{"compound": "Ti-site Al at the (101) twin boundary in the C54 phase of TiSi2", "system": "substituting on the most open Ti site, one solute atom per 0.80 nm², with a the shortest axis and c the longest", "method": "DFT (r2SCAN)", "remark": "not checked against measurements", "segregation energy from a substitutional site in bulk TiSi2 (negative if bound) [eV]": -0.22}